| Formula | Symmetry | System | Functional | Remark | Result |
|---|---|---|---|---|---|
| ordered Ge0.75Si0.25 | Pmc2_1, No. 26 | (010) surface plane, 6.9 Å film, hydrogen-capped | HSE06 | - | E_vac − E_CBM 3.1 eV |
| B3Ru7 | P6_3mc, No. 186 | N_{B} center, 1 in 12 | PBEsol | - | mean density of states in a window of roughly ±0.4 eV centred on E_F 0.854 states/eV per atom |
| F6PbZr | Cmme, No. 67 | (110) surface plane, 12.5 Å film | vdW-DF-C09 | - | ionization energy 8.4 eV |
| Mg2In3MnS8 | R-3m | neutral S interstitial, 28-atom cell | PBEsol+DMFT | - | long-time d-shell moment in the paramagnet (maximum over sites) 3.927 μ_B; largest instantaneous d-shell magnetic moment 4.043 μ_B |
| VAl5 | P6322 | (10-10) surface, 12.6 Å film | LDA | - | workfunction 4.0 eV |
| Ge5SSe3SnTe2 | Cm, No. 8 | - | r2SCAN | - | calculated bandgap energy 0.3 eV |
| CoAuSn4 | P4/mmm | - | PET-OMat-S (machine-learned potential) | without LO-TO splitting | ω_max(Γ) 162 cm⁻¹ |
| B2 AlRh | - | Li_{Rh} center, 1 in 32 | PBEsol | doubtful | ΔE_sub 1.6 eV |